Computed values

Nb₂WMoC₄ in #156 by DFT-PBEsol (remark: without LO-TO splitting) => highest phonon wavenumber at q = 0 (without LO–TO splitting) 723 cm^-1